With binary-encounter-Bethe (BEB) theory on Hartree-Fock orbitals with an ωB97M-V threshold, we obtain for gaseous AlMe2(NEt2) (name: (diethylamido)dimethylaluminium) (remark: not checked against measurements) a 8 eV total electron ionisation (EI) cross-section of 0.00559 Å², a 10 eV total electron ionisation (EI) cross-section of 0.397 Å², a 12 eV total electron ionisation (EI) cross-section of 0.969 Å², a 15 eV total electron ionisation (EI) cross-section of 2.73 Å², a 20 eV total electron ionisation (EI) cross-section of 7.75 Å² and a 30 eV total electron ionisation (EI) cross-section of 14.9 Å².

With binary-encounter-Bethe (BEB) theory on Hartree-Fock orbitals with an ωB97M-V threshold, we obtain for gaseous BH(OEt) (name: ethoxohydridoboron) (remark: not checked against measurements) a 8 eV total electron ionisation (EI) cross-section of 0.0397 Å², a 10 eV total electron ionisation (EI) cross-section of 0.315 Å², a 12 eV total electron ionisation (EI) cross-section of 0.561 Å², a 15 eV total electron ionisation (EI) cross-section of 1.08 Å², a 20 eV total electron ionisation (EI) cross-section of 2.79 Å² and a 30 eV total electron ionisation (EI) cross-section of 5.67 Å².